[Stillinger-Weber (force field)] Zn4HgS2Se3 (space group Cm): volume = 23 A^3/atom
[EAM (force field)] PtNiFe6 (space group P4/mmm): volume = 12 A^3/atom
[PET-OMAD-S (machine-learned potential)] PtLaBN (space group P4/nmm): volume = 14 A^3/atom
[r2SCAN+SOC] SrAuCuSi2 (space group I-4m2): volume = 18 A^3/atom
[r2SCAN meta-GGA] Ru3WSi2 (space group P4/mmm): volume = 13 A^3/atom
[HSE06 hybrid DFT] Ta2O3 (space group R-3): volume = 14 A^3/atom
[DFT (PBEsol)] In2Ga2P3As (space group Cmm2): volume = 23 A^3/atom
[MACE-MPA-0 (machine-learned potential)] AlCuPtRu (space group Pmmm): volume = 14 A^3/atom
[r2SCAN+rVV10] Pd3NiZrHf2As4 (space group Cm): volume = 19 A^3/atom
[r2SCAN meta-GGA] PdTe5 (space group P2/m): volume = 30 A^3/atom
[DFT-LDA] Tl2KCsSe4 (space group I422): volume = 30 A^3/atom
[rVV10] Cr2Te2BrI (space group Pmm2): volume = 29 A^3/atom